DFT results

We ran r2SCAN+rVV10 on Cs3Zr2Cl9 (#167) and found that its E_form is -2.31 eV/atom.
When PtTeSe (#164) is calculated with optB86b-vdW, the E_form is -0.35 eV/atom.
When Lu2CdSnO6 (R3) is calculated with r2SCANh, the E_form is -2.73 eV/atom.
When Sr2MgO2Cl2 (#139) is calculated with r2SCAN+rVV10, the E_form is -2.99 eV/atom.